Calculated properties

Task: estimate the r²SCAN+rVV10 on rescaled rev-vdW-DF2 geometries result for a layer of atomic H on the Si-terminated MnP-type RhSi(011) surface (axes b < a < c, 10.1 H atoms/nm²) (remark: the same calculation in rev-vdW-DF2 missed its lab check on pure metals).
Answer: mean adsorption energy per H atom (H taken from gaseous ½ H2, negative if exothermic) -0.42 eV

Task: estimate the rev-vdW-DF2 result for a layer of atomic H on the Al-terminated γ-TiAl(110) surface (indices of the four-atom cell, 10.2 H atoms/nm²) (remark: this method missed its lab check on pure metals).
Answer: mean adsorption energy per H atom (H taken from gaseous ½ H2, negative if exothermic) -0.40 eV

Task: estimate the rev-vdW-DF2 result for a layer of atomic H on the Cu(100) surface (15.4 H atoms/nm²) (remark: this method missed its lab check on pure metals).
Answer: mean adsorption energy per H atom (H taken from gaseous ½ H2, negative if exothermic) -0.02 eV